Formula & Symmetry & Functional & net magnetization [μ_B/atom] \\
\hline
Y8RuIn2 & C2/m & r2SCAN & 0.00 \\